According to DFT (r2SCAN), In2Pd9Pt in P4/mmm has a states at the Fermi level of 1.00 per eV per atom.

At the DFT (r2SCAN) level, Pt3Sn2 in Cmcm shows a states at the Fermi level of 0.35 per eV per atom.

At the DFT (r2SCAN) level, BaRh4Si4 in I4/m shows a states at the Fermi level of 0.36 per eV per atom.

At the DFT (r2SCAN) level, Sr2Zn5Al3 in P-4m2 shows a states at the Fermi level of 0.43 per eV per atom.

According to DFT (r2SCAN), BaFeNiAs2 in I-4m2 has a states at the Fermi level of 0.60 per eV per atom.

At the DFT (r2SCAN) level, Mg3TiPd4 in P4/mmm shows a states at the Fermi level of 0.60 per eV per atom.

At the DFT (r2SCAN) level, BaGe3Pt3 in Pm-3n shows a states at the Fermi level of 0.48 per eV per atom.

At the DFT (r2SCAN) level, YCu2In in P63/mmc shows a states at the Fermi level of 0.58 per eV per atom.